First-principles data

Within HSE06 on r2SCAN geometries, the recoil ejection of H from the surface of (2×1)-reconstructed Si(100) surface with one H per dimer atom, to which 1.7 HCl per nm² are then added (outward normal impulse on the hydrogen atom, bound to 1 surface silicon atom and recessed 0.56 Å from the highest atom, 1.18 nm² simulation cell at 0 K) (remark: the same calculation in r2SCAN missed its lab check on differences between elements' cohesive energies) is found to have a frozen-atom removal energy (to take neutral H far away with every atom frozen) of 3.49 eV. Within optB88-vdW//rev-vdW-DF2, the step Si3H8* → SiH3SiHSiH3* + H* on Cp-precovered CoSi(100) (Co/Si termination, 1.9 Cp nm⁻²) (supercell area of 1.56 nm²) (remark: the same calculation in rev-vdW-DF2 missed its lab check on clean surfaces' barriers; an adsorbate has partly split; an adsorbed state may be short-lived; it may split as it lands) is found to have an activation barrier from the adsorbed reactant of 0.31 eV. Within PBEsol on r2SCAN geometries, interstitial Ti diffusion in Ta5N6 (P63/mcm) (remark: not checked against measurements; a lower path may be missing; may be a little too low, as the path may rely on the cell's periodic images) is found to have a migration barrier (within the (001) plane) of 4.62 eV, a upper bound on the migration barrier (in all three dimensions) of 8.20 eV and a solution energy at the highest saddle (against bulk Ti) of 3.92 eV. the reaction Ir(CH2CHCHCH2)(Cp)* + O* → Ir(CH2CHCCH2)(Cp)* + OH* on Ir(111) precovered with 7.4 O per nm² (supercell area of 1.61 nm²) was studied in r2SCAN+rVV10//rev-vdW-DF2 (remark: the same calculation in rev-vdW-DF2 missed its lab check on clean surfaces' barriers; the barrier may be too high, as the path starts above the reactants' lowest state; a lower path, on which other bonds change too, may exist), where its activation barrier from the separately adsorbed reactants equals 1.67 eV. Within r²SCAN, the 12 O atoms (those within 4 Å of the defect) at interstitial H (charge -1; as H on metal; nearest metals Ga at 1.7 Å, Ga at 1.8 Å, Zn at 2.7 Å, Zn at 3.0 Å and Ga at 3.1 Å) in amorphous gallium zinc oxide with an atomic Ga:Zn ratio of 2:1 (remark: not checked against measurements; a learned potential made the glass; usually not the lowest form at this charge; without the cell's charged background, about 0.2 eV higher per unit of positive charge) is found to have a mean initial-state O 1s binding-energy shift (relative to the same atoms without the defect) of -0.33 eV. Within PBEsol ΔSCF on r2SCAN+rVV10 geometries, a Cl atom (in Cl3Si; bonded to Si, and to Rh of the surface; one of 2 alike) of the adsorbed product of the step SiCl4 → SiCl3* + Cl* on bare Rh(111) (coverage 1.01 per nm²) (remark: its lab check passed, but had no case like this; the product may have lower forms) is found to have a core-level Cl 2p3/2 binding energy (from the Fermi level, calibrated to one measured line) of 199.04 eV. the gas-phase abstraction reaction of Br atoms with SiHCl3 to give SiCl3 and HBr was studied in CCSD(T)//ωB97X-D3(BJ), where its reaction enthalpy at 298 K equals 23.4 kJ/mol. An In atom (bonded to 6 O at 2.13 to 2.39 Å) in amorphous In-Ga-Zn-O (In:Ga:Zn = 1:1:2) (melt-quench model no. 8, without defects) was studied in LAK on r2SCAN geometries (remark: such values missed their lab check, which had only other elements; a learned potential made the glass), where its quadrupole coupling C_Q of ¹¹⁵In equals 124 MHz.